formula & space group & functional & result \\
\hline
orthorhombic Ti$_{2}$GeO$_{6}$ & #72 & r2SCAN & titanium 3d occupation number per atom 2.0; barycentre of the filled part of the Ti 3d band referenced to the valence band edge E$_{v}$ -2.38 eV; germanium 4s occupation number per atom 0.5; barycentre of the filled part of the Ge 4s band referenced to the valence band edge E$_{v}$ -6.58 eV; germanium 4p occupation number per atom 0.9; barycentre of the filled part of the Ge 4p band referenced to the valence band edge E$_{v}$ -3.62 eV \\
monoclinic C$_{12}$H$_{11}$N$_{5}$O & #4 & r2SCAN+rVV10 & carbon 2p occupation number per atom 2.6; barycentre of the filled part of the C 2p band referenced to the valence band edge E$_{v}$ -5.39 eV; hydrogen 1s occupation number per atom 0.6; barycentre of the filled part of the H 1s band referenced to the valence band edge E$_{v}$ -6.45 eV; oxygen 2p occupation number per atom 4.0; barycentre of the filled part of the O 2p band referenced to the valence band edge E$_{v}$ -5.09 eV \\
orthorhombic Sr$_{2}$Zn$_{3}$Ge (strontium zinc germanide) & #25 & r2SCAN & zinc 3d occupation number per atom 10; zinc 3d band centre (filled states only, Fermi level at zero) -7.32 eV; germanium 4s occupation number per atom 1.7; germanium 4s band centre (filled states only, Fermi level at zero) -8.13 eV; germanium 4p occupation number per atom 4.3; germanium 4p band centre (filled states only, Fermi level at zero) -1.86 eV \\
CsMgInF6 & Imma & r2SCAN & fluorine 2p occupation number per atom 5.7; barycentre of the filled part of the F 2p band referenced to the valence band edge E$_{v}$ -1.59 eV \\
trigonal RbNiAsF$_{6}$ & #143 & r2SCAN+U & rubidium 4p occupation number per atom 6.0; barycentre of the filled part of the Rb 4p band referenced to the valence band edge E$_{v}$ -8.27 eV; nickel 3d occupation number per atom 8.1; barycentre of the filled part of the Ni 3d band referenced to the valence band edge E$_{v}$ -2.30 eV; arsenic 4s occupation number per atom 1.7; barycentre of the filled part of the As 4s band referenced to the valence band edge E$_{v}$ -7.22 eV \\
AuS3O9F3 & P21/c & r2SCAN+rVV10 & fluorine 2p occupation number per atom 5.4; barycentre of the filled part of the F 2p band referenced to the valence band edge E$_{v}$ -4.85 eV \\
cubic Pr$_{3}$Os$_{4}$Ge$_{13}$ (praseodymium osmium germanide) & #223 & r2SCAN & praseodymium 5d occupation number per atom 2.2; praseodymium 5d band centre (filled states only, Fermi level at zero) -3.10 eV; osmium 5d occupation number per atom 7.2; osmium 5d band centre (filled states only, Fermi level at zero) -2.72 eV; germanium 4s occupation number per atom 1.5; germanium 4s band centre (filled states only, Fermi level at zero) -8.49 eV \\
monoclinic Sc$_{8}$Ni$_{3}$ intermetallic & #12 & r2SCAN & scandium 3d occupation number per atom 1.9; scandium 3d band centre (filled states only, Fermi level at zero) -1.35 eV; nickel 3d occupation number per atom 8.8; nickel 3d band centre (filled states only, Fermi level at zero) -2.15 eV \\
tetragonal Sc$_{5}$Co$_{4}$Ni intermetallic & #123 & r2SCAN & scandium 3d occupation number per atom 2.0; scandium 3d band centre (filled states only, Fermi level at zero) -1.76 eV; cobalt 3d occupation number per atom 7.9; cobalt 3d band centre (filled states only, Fermi level at zero) -1.64 eV; nickel 3d occupation number per atom 8.9; nickel 3d band centre (filled states only, Fermi level at zero) -2.01 eV \\
cubic ZrCo$_{4}$Ni intermetallic & #216 & r2SCAN & zirconium 4d occupation number per atom 3.3; zirconium 4d band centre (filled states only, Fermi level at zero) -2.86 eV; cobalt 3d occupation number per atom 7.8; cobalt 3d band centre (filled states only, Fermi level at zero) -2.94 eV; nickel 3d occupation number per atom 8.8; nickel 3d band centre (filled states only, Fermi level at zero) -1.98 eV \\
monoclinic CuAgAuZn$_{3}$ intermetallic & #11 & r2SCAN & copper 3d occupation number per atom 9.8; copper 3d band centre (filled states only, Fermi level at zero) -3.15 eV; silver 4d occupation number per atom 9.9; silver 4d band centre (filled states only, Fermi level at zero) -5.22 eV; gold 5d occupation number per atom 9.8; gold 5d band centre (filled states only, Fermi level at zero) -5.07 eV \\
cubic NaLuRuH$_{6}$ (sodium lutetium ruthenium hydride) & #216 & r2SCAN & hydrogen 1s occupation number per atom 1.2; barycentre of the filled part of the H 1s band referenced to the valence band edge E$_{v}$ -2.85 eV \\
C5H10Ag2N4S2 & P2/c & r2SCAN+rVV10 & hydrogen 1s occupation number per atom 0.6; barycentre of the filled part of the H 1s band referenced to the valence band edge E$_{v}$ -5.74 eV; sulfur 3p occupation number per atom 4.3; barycentre of the filled part of the S 3p band referenced to the valence band edge E$_{v}$ -3.00 eV \\
rhombohedral Mg$_{2}$GaCr$_{3}$S$_{8}$ (magnesium gallium chromium sulfide) & #166 & r2SCAN & gallium 4s occupation number per atom 1.0; barycentre of the filled part of the Ga 4s band referenced to the valence band edge E$_{v}$ -6.94 eV; gallium 4p occupation number per atom 1.7; chromium 3d occupation number per atom 4.6; barycentre of the filled part of the Cr 3d band referenced to the valence band edge E$_{v}$ -1.68 eV; sulfur 3p occupation number per atom 4.9 \\
CuVO3F & P-1 & r2SCAN+U & fluorine 2p occupation number per atom 5.7; barycentre of the filled part of the F 2p band referenced to the valence band edge E$_{v}$ -3.21 eV \\
rhombohedral Sc$_{4}$Pt$_{2}$Al intermetallic & #166 & r2SCAN & scandium 3d occupation number per atom 1.8; scandium 3d band centre (filled states only, Fermi level at zero) -2.21 eV; platinum 5d occupation number per atom 8.9; platinum 5d band centre (filled states only, Fermi level at zero) -4.03 eV; aluminum 3p occupation number per atom 2.7; aluminum 3p band centre (filled states only, Fermi level at zero) -2.54 eV \\
Ca3La3Sn4 & Amm2 & r2SCAN & lanthanum 5d occupation number per atom 2.2; lanthanum 5d band centre (filled states only, Fermi level at zero) -1.46 eV; lanthanum 4f occupation number per atom 0.1; lanthanum 4f band centre (filled states only, Fermi level at zero) -1.06 eV; tin 5s occupation number per atom 1.5; tin 5s band centre (filled states only, Fermi level at zero) -7.09 eV \\
tetragonal MgTiPdIn intermetallic & #99 & r2SCAN & titanium 3d occupation number per atom 2.9; titanium 3d band centre (filled states only, Fermi level at zero) -1.68 eV; palladium 4d occupation number per atom 9.4; palladium 4d band centre (filled states only, Fermi level at zero) -3.68 eV; indium 5s occupation number per atom 1.2; indium 5s band centre (filled states only, Fermi level at zero) -6.04 eV \\
K3NbO(HF2)F5 & C2/c & r2SCAN & hydrogen 1s occupation number per atom 0.3; barycentre of the filled part of the H 1s band referenced to the valence band edge E$_{v}$ -5.38 eV; fluorine 2p occupation number per atom 5.6; barycentre of the filled part of the F 2p band referenced to the valence band edge E$_{v}$ -2.09 eV \\
cubic Rb$_{2}$PaUS$_{6}$ (rubidium protactinium uranium sulfide) & #225 & r2SCAN+rVV10 & rubidium 4p occupation number per atom 6.0; barycentre of the filled part of the Rb 4p band referenced to the valence band edge E$_{v}$ -10.14 eV; protactinium 6d occupation number per atom 2.8; protactinium 5f occupation number per atom 1.7; barycentre of the filled part of the Pa 5f band referenced to the valence band edge E$_{v}$ -1.61 eV; uranium 6d occupation number per atom 2.7 \\
tetragonal Ca$_{2}$FeO$_{4}$ (calcium iron oxide) & #142 & r2SCAN+U & iron 3d occupation number per atom 5.6; iron 3d band centre (filled states only, Fermi level at zero) -6.40 eV; oxygen 2p occupation number per atom 5.2; oxygen 2p band centre (filled states only, Fermi level at zero) -3.00 eV \\
tetragonal BaRhBN & #129 & r2SCAN & barium 5p occupation number per atom 5.9; barium 5p band centre (filled states only, Fermi level at zero) -12.21 eV; rhodium 4d occupation number per atom 8.3; rhodium 4d band centre (filled states only, Fermi level at zero) -1.78 eV; boron 2p occupation number per atom 2.0; boron 2p band centre (filled states only, Fermi level at zero) -3.69 eV \\
TiNb4In & Cmmm & r2SCAN & titanium 3d occupation number per atom 2.8; titanium 3d band centre (filled states only, Fermi level at zero) -1.26 eV; niobium 4d occupation number per atom 4.3; niobium 4d band centre (filled states only, Fermi level at zero) -1.69 eV; indium 5s occupation number per atom 1.1; indium 5s band centre (filled states only, Fermi level at zero) -6.30 eV \\
monoclinic K$_{2}$PuZrTe$_{4}$ (potassium plutonium zirconium telluride) & #10 & r2SCAN+rVV10 & potassium 3p occupation number per atom 6.0; potassium 3p band centre (filled states only, Fermi level at zero) -15.06 eV; plutonium 6d occupation number per atom 2.1; plutonium 5f occupation number per atom 5.5; plutonium 5f band centre (filled states only, Fermi level at zero) -0.97 eV; zirconium 4d occupation number per atom 2.8 \\